| crystal | space group | theory | remark | highest zone-center phonon frequency [cm-1] |
|---|---|---|---|---|
| tin beryllium selenide SnBeSe2 | R-3m | MACE-MPA-0 (machine-learned potential) | without LO-TO splitting | 244 |
| indium gallium aluminum sulfide In2GaAlS6 | P-6m2 | r²SCAN | without LO-TO splitting | 446 |
| K4ZnAs2 | R-3m | PET-MAD-S 1.6+D3(BJ) (machine-learned potential) | without LO-TO splitting | 339 |
| ScAlN2 | P4/mmm | SevenNet-l3i5 (machine-learned potential) | without LO-TO splitting | 598 |